Simulation summary

HSE06 gives Cs3SbO4 [Pnma] a calculated direct band gap of 4.65 eV.
HSE06 predicts that Gd15TiO24 [C2] has a calculated direct band gap of 2.48 eV and a calculated fundamental gap including spin–orbit effects of 2.33 eV.
r2SCAN gives Ba3Si4 [Cmcm] an average volume per atom of 31.9 Å³/atom.
r2SCAN gives Zr3Sc2N5 [I4/mmm] an average volume per atom of 11.8 Å³/atom.
r2SCAN predicts that Os4ReTa2GeB2 [P4/mbm] has a magnetic moment per atom of 0.00 μB per atom.
r2SCAN predicts that Ga3Ir4Ni [I4/mmm] (remark: the magnetic order is undecided) has a magnetic moment per atom of 0.21 μB per atom.
r2SCAN predicts that CuP15 [P21/c] has an enthalpy of formation of -0.05 eV/atom.
r²SCAN+rVV10 predicts that Ca3TeSeS [P3m1] has a shear modulus μ of 35 GPa and an E-modulus of 86 GPa.
r²SCAN+rVV10 gives ZnGeS2 [P-3m1] a theoretical density of 4.05 g/cm3, a formation energy with respect to competing phases of 128 meV/atom and an atomisation energy per atom of 3.48 eV/atom.
r2SCAN gives Sc2Ba3Te2O12 [Pn-3m] a static dielectric constant ε0 of 17.7.
r2SCAN predicts that NbCuK2OTe3 [P21/c] has a shear modulus μ of 9 GPa and an E-modulus of 23 GPa.
HSE06 (on a learned potential's structures, which DFT didn't relax again where its forces were small, with any size correction from that potential's own relaxations, and in HSE06's lattice) gives TiLiSiO4 [Pnma] (ion: Cu, by: interstitial, directions: 1) a HSE06 diffusion barrier for interstitial copper along the most favourable path of 1.81 eV.
r2SCAN predicts that IrGd3 [Pnma] has an average volume per atom of 28.1 Å³/atom.
HSE06 predicts that BeSc2GeS6 [P21/c] has a calculated direct band gap of 2.60 eV and a calculated fundamental gap including spin–orbit effects of 2.59 eV.
r2SCAN gives InCdNaI2Br2 [Pnma] a bulk elastic modulus of 16 GPa.
HSE06 predicts that Zn4SeS3 [P3m1] has a calculated direct band gap of 2.84 eV and a calculated fundamental gap including spin–orbit effects of 2.71 eV.
r²SCAN+rVV10 gives Bi3Sn3W23 [P4mm] a calculated bandgap energy of 0.00 eV.
r2SCAN predicts that WCrCo2B2 [Pmn21] has a magnetic moment per atom of 0.00 μB per atom.
r2SCAN gives Pt2EuSi2 [I4/mmm] a magnetic moment per atom of 0.00 μB per atom.
r2SCAN gives BeSnF6 [R-3] a theoretical density of 4.57 g/cm3, a formation energy with respect to competing phases of 45 meV/atom and an atomisation energy per atom of 4.45 eV/atom.
r²SCAN+rVV10 gives RbGa3 [I-4m2] a bulk elastic modulus of 40 GPa.
r2SCAN gives a (0001)-oriented surface of ZrScBS2 [P3m1] a surface energy γ of 0.05 J/m².
r2SCAN gives ZrCaN2 [C2/c] a theoretical density of 5.01 g/cm3, a formation energy with respect to competing phases of 40 meV/atom and an atomisation energy per atom of 6.07 eV/atom.
r2SCAN predicts that TaGdCa2O6 [P21] has a bulk elastic modulus of 142 GPa.